The (0001) surface of Sc$_{4}$Pd$_{2}$Ag (R$\bar{3}$m) (22.2 Å film) was studied in MGGAC, where its WF equals 2.77 eV. ZrNb2Mo2 (Cmcm) was studied in PET-MAD-S 1.6 (machine-learned potential), where its frequency of the lowest Γ-point optical mode (negative values denote imaginary frequencies) equals 64.08 cm⁻¹. Within PBEsol, the (100) surface of CsYbI$_{3}$ (Pnma) (8.6 Å film) is found to have a valence band maximum below the vacuum level of 3.42 eV. The point defect $\mathrm{V_{Rh}}^{0}$ (site 2 of 2) in NbFeRh$_{6}$ (P4/mmm) (32-atom cell, from the pure elements) was studied in MACE-MPA-0 (machine-learned potential), where its energy of formation equals 2.34 eV. A neutral Si vacancy (4-fold site) in NbNiSi2 (P4/nmm) (32-atom cell, from the pure elements) was studied in HSE06 (remark: doubtful: it includes the strain energy of another functional's geometry), where its energy of formation equals 3.71 eV. Within PBEsol, In$_{2}$Al$_{5}$P$_{2}$As$_{5}$ (R3m) is found to have a bulk elastic modulus of 70 GPa. Within r2SCAN, the point defect $\mathrm{C_{N}}$ (next to 3 Ta and 3 Ti) in Ti$_{3}$TaAl$_{2}$N$_{2}$ (P3m1) (1 in 8) is found to have a cell length a of 2.991 Å, a unit-cell edge length c of 13.76 Å, an average distance from the dopant site to its 6 nearest neighbors of 2.124 Å and a relative change in volume per atom of 0.609 %. Within r2SCAN+D3(BJ)+SOC, MgY2Te4 (C2/m) is found to have a theoretical bandgap energy of 1.06 eV. The point defect $\mathrm{F_{O}}$ (site 2 of 6) in NbTi$_{3}$O$_{8}$ (Pmm2) (1 in 16) was studied in HSE06 (remark: doubtful: it includes the strain energy of another functional's geometry), where its energy of substitution equals 0.79 eV. The (11$\bar{2}$0) surface of ordered Cd$_{0.6}$Hg$_{0.4}$S$_{0.4}$Te$_{0.6}$ (R3m) (8.8 Å film) was studied in vdW-DF2, where its theoretical E$_{g}$^dir equals 1.200 eV. The point defect $\mathrm{La_{In}}^{0}$ (next to 2 In and 8 La) in La$_{5}$In$_{3}$ (C2/c) (32-atom cell) was studied in optPBE-vdW, where its mean density of states in a window of roughly ±0.4 eV centred on E$_{F}$ equals 1.245 states/eV per atom. A sheet of Hf2TiTe6 (R-3) (2 layers) was studied in r2SCAN+D3(BJ), where its theoretical bandgap energy equals 0.00 eV.